Computed values

compound & symmetry & functional & K0 [GPa] \\
\hline
Ba3Al2WO9 & P-3m1 & PBEsol & 155 \\
BaNaMg2In2 & P-3m1 & PBEsol & 28 \\